Calculated properties

Ca2ZnO3 (Cmc21) by r2SCAN => electronic contribution to the dielectric constant from r2SCAN 3.41
Sc4O (P2/m), (100) surface by r2SCAN => γ<sub>surf</sub> 1.4 J/m2
SrPd2Zn2 (I4/mmm) by r2SCAN+rVV10 => Wulff shape elongation 1.11, flatness of the minimum-surface-energy crystal shape 1, weighted surface energy of the Wulff shape 1.168 J/m2, 5 nm particle formation energy -0.393 eV/atom, sphericity of the equilibrium crystal shape 0.95
ScHfSb (P4/nmm) by r2SCAN+rVV10 => Wulff shape elongation 1, flatness of the minimum-surface-energy crystal shape 1.4, dominant facet family's share of the equilibrium crystal shape (ECS) area 31.5 %, weighted surface energy of the Wulff shape 1.37 J/m2, 5 nm particle formation energy -0.521 eV/atom, sphericity of the equilibrium crystal shape 0.92
BaAs<sub>2</sub> (Pc), (021) face by r2SCAN+rVV10 (remark: may be polar) => γ<sub>surf</sub> 0.6 J/m2
AgCuCdSiS<sub>4</sub> (Pc) by r2SCAN => V/N 21 Å3/atom
La<sub>3</sub>YO<sub>6</sub> (R-3), interstitial copper atom by the study of a defect (r2SCAN, against HSE06's band edges) => ΔH<sub>f</sub> of the defect at E<sub>F</sub> = E<sub>VBM</sub> + E<sub>g</sub>/2 in its most favorable growth limit 1.75 eV, formation energy of the interstitial with the Fermi level at midgap, referenced to the pure element 1.75 eV
Ra<sub>8</sub>In<sub>8</sub>O<sub>19</sub> (Cm) by HSE06 => calculated energy gap 2.1 eV
TiV2Mo (Immm), (011) surface by r2SCAN+rVV10 => γ<sub>surf</sub> 2.8 J/m2
NbMoB (Cmcm) by RPBE => RPBE-calculated hydrogen adsorption energy ΔE_H* -0.84 eV
NiZnSn (F-43m) by RPA on RPBE's orbitals, for r2SCAN's lowest face => RPA surface energy 1.22 J/m2
W2Ga (P-3m1), (01-11) surface by RPBE => RPBE-calculated nitrogen adsorption energy ΔE_N* -0.96 eV
Lu8Bi7TeO32 (C2) by r2SCANh => crystal density 9.72 g/cm^3, formation energy with respect to competing phases 39 meV/atom
KBO<sub>2</sub> (R-3c) by r2SCAN+rVV10 => net spin moment 0.0 Bohr magnetons per atom
Cd<sub>2</sub>InBi<sub>5</sub> (C2/m), (110) face by RPBE => γ<sub>surf</sub> 0.0 J/m2
V<sub>6</sub>CrGa (I4/mmm) by r2SCAN (remark: the magnetic order is undecided) => net spin moment 0.0 Bohr magnetons per atom